DFT results

Q: What does r2SCAN give for Fe7Pb (I4/mmm) (remark: doubtful: the cells may differ in a second way, such as a distortion that only some of them made, so their differences needn't come from the stated change)?
A: The Pb-site bond length averaged over the 12 nearest neighbours is 2.769 Å.